{"compound": "NbVO5", "space_group": "Pmn21", "method": "HSE06+D3(BJ)", "formation enthalpy [eV/atom]": -2.4}